{"compound": "rhombohedral BiGaMg4", "space_group": "R-3m, #166", "system": "(11-20) face, t_film = 7.0 Å", "method": "PBEsol", "calculated energy gap [eV]": 0.00}
{"compound": "orthorhombic TaVO4", "space_group": "Cmmm, #65", "method": "LDA", "calculated energy gap [eV]": 0.00}
{"compound": "α-TiCl3", "space_group": "R-3", "system": "sheet, 2 layers", "method": "PBE", "calculated energy gap [eV]": 0.00}
{"compound": "hexagonal ordered Ge0.75Si0.25", "space_group": "P6_3mc, #186", "system": "(10-10) face, hydrogen-terminated film, 3.5 Å thick", "method": "PBE", "calculated energy gap [eV]": 1.63}